Simulation summary

Compound & Symmetry & Functional & Remark & Result \\
\hline
tetragonal SrAc$_2$S$_2$H$_4$ & I4/mmm, #139 & PBEsol+D3(BJ)+SOC & - & volume 17.0 Å³/atom \\
monoclinic HfSnS$_2$Se$_2$ & Pm, #6 & B1WC & doubtful: the step to a band edge, which was taken from another method's bands, may not hold here & computed E$_g$^dir 1.226 eV \\
cubic BeCd$_3$S$_4$ & P-43m, #215 & DFT-r2SCAN & without LO-TO splitting & maximum zone-center phonon frequency (no LO-TO splitting) 454 cm^-1 \\
NbCdI4 & C2/m & optB88-vdW & - & heat of formation -0.81 eV/atom \\